Simulation summary

According to harmonic transition-state theory on optB88-vdW//rev-vdW-DF2, (CH3)2NNH2* → N(CH3)2* + NH2* on CO/Ru(0001) (CO precoverage = 9.8 nm⁻²) (cell cross-section 1.02 nm^2) (remark: the same calculation in rev-vdW-DF2 missed its lab check on clean surfaces' barriers; the layer rearranges into a higher form than its reference, and a lower one may exist; any barrier to entering the layer is left out; may be too fast, as any rise to the separated fragments isn't counted) has a log10 of the reactive sticking coefficient at 300 °C, neglecting site blocking by the layer of -1.9.